Simulation summary

## hydroxylated m-HfO2(-111) (2.3 terminal OH and 2.3 μ-OH per nm²), band of the bend of OH bonded to two Hf (mixed with the W-O stretch of O bonded to W; the highest in wavenumber of 4 such; one mode per cell) at the reacting site after the step O-H* + WF6 → O-WF5* + HF, supercell cross-section 1.3 nm²
PBEsol results
remark: not checked against measurements; the product may have lower forms; rough, from few k-points
I_IR per cell (in-plane, x + y): 110 km/mol

## OH-terminated amorphous SiO2 (4.1 OH nm⁻²), band of the Si-I stretch of I bonded to Si (mixed with the skeletal bend at SiH2 bonded to I and O; one mode per cell) at the reacting site after the step O-H* + SiH2I2 → O-SiH2I* + HI, supercell cross-section 1.5 nm²
rev-vdW-DF2 results
remark: not checked against measurements; one small patch, and a learned potential made the glass; the product may have lower forms; less sure, as it couples to atoms that were held
IR intensity per cell from the dynamic dipole normal to the surface: 0.5 km/mol

## Si(001)-(2×1) slab with the remaining surface sites passivated by hydrogen, band of the bend of SiH bonded to three Si (2 modes per cell) at the reacting site after the step Si2H6(g) → Si2H5* + H* (at the two atoms of one dimer (bare Si and bare Si)), supercell cross-section 2.4 nm²
PBEsol results
remark: not checked against measurements; the product may have lower forms
IR intensity per cell from the dynamic dipole normal to the surface: 0.3 km/mol

## OH/H-terminated Ge(100)-(2×1) (one of each per dimer, all OH on the same side of the dimer row), band of the umbrella of CH3 bonded to N (6 modes per cell) at the reacting site after the step O-H* + Hf(NMe2)4 → O-Hf(NMe2)3* + HNMe2, supercell cross-section 1.3 nm²
PBEsol results
remark: not checked against measurements; the product may have lower forms; rough, from few k-points
I_IR per cell (in-plane, x + y): 22 km/mol

## β-Si3N4(0001) with surface densities of 6.0 nm⁻² for NH2 and 6.0 nm⁻² for NH, band of the scissor of NH2 bonded to Si (4 modes per cell) at the reacting site before the step N-H* + Hf(MeCp)2Me(OMe) → N-Hf(MeCp)2(OMe)* + CH4, supercell cross-section 1.5 nm²
rev-vdW-DF2 results
remark: not checked against measurements
IR intensity per cell from the dynamic dipole normal to the surface: 110 km/mol

## otherwise H-covered 4H-SiC(000-1) with bilayer steps, band of the antisymmetric deformation of SiH3 bonded to Si (2 modes per cell) at the reacting site after the step SiH4(g) → SiH3* + H* (at an atom of a step's edge and the lower terrace's nearest (bare Si and bare C); with very narrow terraces), 2.6 nm² cell
r2SCAN+rVV10 results
remark: not checked against measurements; the product may have lower forms
IR intensity per cell from the dynamic dipole normal to the surface: 8.4 km/mol

## hydroxylated α-Al2O3(0001) (15.3 bridging OH/nm²), band of the bend of OH bonded to two Al (the higher in wavenumber of 2 such; one mode per cell) at the reacting site before the step O-H* + SiH2Cl2 → O-SiH2Cl* + HCl, supercell cross-section 1.4 nm²
rev-vdW-DF2 results
remark: not checked against measurements
IR intensity per cell from the dynamic dipole normal to the surface: 1.3 km/mol

## (111)-oriented diamond with hydrogen termination (one H per topmost C), band of the bend of CH bonded to three C (mixed with the motion of the slab's own bonds; 8 modes per cell) at the reacting site after the step C-H* + MoO2Cl2 → C-MoO2Cl* + HCl, supercell cross-section 0.9 nm²
rev-vdW-DF2 results
remark: not checked against measurements; the product may have lower forms
IR intensity per cell from the dynamic dipole normal to the surface: 2.0 km/mol

## AlN(10-10) with all Al on-top sites singly occupied by NH2 and all N on-top sites by H, band of the N-H stretch of NH bonded to Al and Hf (one mode per cell) at the reacting site after the step N-H* + Hf(NMe2)4 → N-Hf(NMe2)3* + HNMe2, supercell cross-section 0.9 nm²
r2SCAN+rVV10 results
remark: not checked against measurements; noisy force constants; the product may have lower forms
IR intensity per cell from the dynamic dipole normal to the surface: 0.7 km/mol